Simulation summary

Ba6Au3Cu9Zn2As10 (space group P1), middle pair by SG4 -> near-Fermi-level density of states (DOS, window half-width ≈ 0.4 eV) 0.293 states/eV per atom
Au7Al3 (space group P63mc), In substituting for Al, 1 in 12 by DFT-HSE06 -> near-Fermi-level density of states (DOS, window half-width ≈ 0.4 eV) 0.234 states/eV per atom
TaN (space group P-62m), La substituting for Ta (6-fold site), 1 in 18 by DFT-PBEsol -> near-Fermi-level density of states (DOS, window half-width ≈ 0.4 eV) 0.139 states/eV per atom
1T-VS₂ (space group P3̄m1), Br-on-S substitution (Br_S), 1 in 18 by r2SCAN+D3(BJ) -> near-Fermi-level density of states (DOS, window half-width ≈ 0.4 eV) 0.467 states/eV per atom, spin polarization P close to the Fermi level 64.40 %, total magnetic moment per cell 9.921 Bohr magnetons, highest spin moment of any atom 1.341 Bohr magnetons
tetragonal Ca₃In₁₂Sn (space group P4/mmm), Hg-on-In substitution (Hg_In) (site 1 of 5), 1 in 24 by r2SCAN+SOC -> near-Fermi-level density of states (DOS, window half-width ≈ 0.4 eV) 0.447 states/eV per atom
NiAs-type SnCu (space group P63/mmc), Ni substituting for Sn, 1 in 16 by mBEEF -> near-Fermi-level density of states (DOS, window half-width ≈ 0.4 eV) 0.371 states/eV per atom
rhombohedral ScRh₃Si₇ (space group R3̄c), In-on-Si substitution (In_Si) (9-fold site), 1 in 28 by DFT-r2SCAN -> near-Fermi-level density of states (DOS, window half-width ≈ 0.4 eV) 0.103 states/eV per atom
monoclinic TiTa₂C₂ (space group C2/c), N-on-C substitution (N_C), 1 in 12 by HSE03 -> near-Fermi-level density of states (DOS, window half-width ≈ 0.4 eV) 0.425 states/eV per atom
CaCo3V4O12 (space group Im-3) by DFT-PBEsol -> near-Fermi-level density of states (DOS, window half-width ≈ 0.4 eV) 0.844 states/eV per atom, spin polarization P close to the Fermi level -25.76 %, highest spin moment of any atom 1.257 Bohr magnetons
cubic CrAl₇ (space group Fm3̄m) by DFT-HSE06 -> near-Fermi-level density of states (DOS, window half-width ≈ 0.4 eV) 0.319 states/eV per atom, spin polarization P close to the Fermi level 3.53 %, highest spin moment of any atom 3.728 Bohr magnetons
Y4Pd2Ag (space group R-3m) by DFT-r2SCAN -> near-Fermi-level density of states (DOS, window half-width ≈ 0.4 eV) 0.750 states/eV per atom
orthorhombic Mg₂CuGa₈ (space group Cmmm), Sn-on-Ga substitution (Sn_Ga) (site 2 of 3), 1 in 24 by DFT (LDA) -> near-Fermi-level density of states (DOS, window half-width ≈ 0.4 eV) 0.363 states/eV per atom
orthorhombic Ti₅NbAl₆ (space group Immm) by r2SCAN+SOC -> near-Fermi-level density of states (DOS, window half-width ≈ 0.4 eV) 0.727 states/eV per atom
tetragonal Ca₂Au₃Zn₄Sn (space group P4̄m2), neutral Ca-site vacancy (V_Ca), 30-atom cell by DFT-r2SCAN -> near-Fermi-level density of states (DOS, window half-width ≈ 0.4 eV) 0.373 states/eV per atom
hexagonal Ca₂Pd₃Ag (space group P6₃/mmc), neutral Ag-site vacancy (V_Ag), 36-atom cell by SOGGA11 -> near-Fermi-level density of states (DOS, window half-width ≈ 0.4 eV) 0.410 states/eV per atom
tetragonal Ca₂Au₄Ga₃Sn (space group P4̄m2), neutral Sn-on-Ga antisite defect (Sn_Ga) (4-fold site), 30-atom cell by r2SCAN+SOC -> near-Fermi-level density of states (DOS, window half-width ≈ 0.4 eV) 0.374 states/eV per atom
SnGe2SiC2 (space group P1) by DFT-r2SCAN -> near-Fermi-level density of states (DOS, window half-width ≈ 0.4 eV) 0.107 states/eV per atom, mixing enthalpy with respect to Cm Ge₃SiC₂ and Cm Sn₃SiC₂ 39.74 meV/atom
trigonal Y₂RhGa₆ (space group P3̄), neutral Rh-on-Ga antisite defect (Rh_Ga), 27-atom cell by HSEsol -> near-Fermi-level density of states (DOS, window half-width ≈ 0.4 eV) 0.409 states/eV per atom
orthorhombic Mg₂Zn₃Ga₄ (space group Fmmm), Cd-on-Ga substitution (Cd_Ga), 1 in 16 by DFT-PBEsol -> near-Fermi-level density of states (DOS, window half-width ≈ 0.4 eV) 0.335 states/eV per atom
trigonal ZrNb₂Si₂C₅ (space group P3m1), B-on-C substitution (B_C) (next to 4 Nb), 1 in 20 by r2SCAN+SOC -> near-Fermi-level density of states (DOS, window half-width ≈ 0.4 eV) 0.253 states/eV per atom
ThSi2-type YSi₂ by DFT-HSE06 -> near-Fermi-level density of states (DOS, window half-width ≈ 0.4 eV) 0.367 states/eV per atom
orthorhombic Ba₂Pt₃CuGe₄ (space group C222), Ni-on-Pt substitution (Ni_Pt) (4-fold site), 1 in 9 by DFT-HSE06 -> near-Fermi-level density of states (DOS, window half-width ≈ 0.4 eV) 0.392 states/eV per atom
SrCo2Ga9 (space group P6/mmm) by r2SCAN+SOC (remark: doubtful) -> near-Fermi-level density of states (DOS, window half-width ≈ 0.4 eV) 0.198 states/eV per atom
hexagonal Y₆NiSn₂ (space group P6̄2m) by TM -> near-Fermi-level density of states (DOS, window half-width ≈ 0.4 eV) 1.332 states/eV per atom